According to r2SCAN+rVV10, a neutral molybdenum monovacancy (V_Mo) in MoSeS (P3m1) has a change of the net moment by a vacancy of 0.55 μB.
According to r2SCAN+rVV10, Tl2ThF6 (P-62m) has a volume of 17 Å³ per atom.
According to band alignment in G0W0 (on r2SCAN's bands), the (110) surface plane of Li3Ba3Sm2ScO9 (C2221) (remark: 4f levels left out) has an ionisation energy by G0W0 at the most stable face of 5.08 eV and an electron affinity by G0W0 of 0.03 eV.
At the r2SCAN+rVV10 level, In5SbAs2P2 (C2) shows a bulk modulus of 61 GPa.
At the r2SCAN level, the (001) surface plane of Na26Li2Mg24RhBi25 (P4) shows an adsorption energy of whole CH4 in r2SCAN of -0.12 eV.
At the r2SCAN level, Ti12SiN16 (I-43m) shows a magnetic moment of 0.0 μB per atom.
According to r2SCAN+rVV10, the (010) surface plane of Cs2PtGe2 (P-1) has a surface energy of 0.3 J/m².
According to r2SCAN, NaSiBO4 (Pca21) has a shear modulus of 59 GPa and a Young's modulus of 143 GPa.
According to r2SCAN, the (103) surface of LaIr2Ge2 (I4/mmm) has a work function of 4.0 eV.
According to r2SCAN+U, scaled to measurement, Ca2YMg2Ge2O8(AsO4) (I41/acd) (ion: Mn2+, site: Mg) has an energy of Mn²⁺'s emission from r2SCAN+U of 1.67 eV.
According to r2SCAN, CaB (Cmcm) has a formation energy of -0.2 eV per atom.
According to r2SCAN+U+rVV10, Cu7O8 (C2/m) has a volume of 11 Å³ per atom.